DFT results

Task: estimate the r2SCAN result for Gd2MnFeC4 [Pm].
Answer: density 7.66 g/cm³, energy above competing phases 12 meV/atom, cohesive energy 6.07 eV/atom and states at Fermi level 0.42 per eV per atom